1. TiTaGe2Si2 [F222], (110) surface, 6.3 Å film: GGA-PBEsol surface energy γ 1.97 J/m²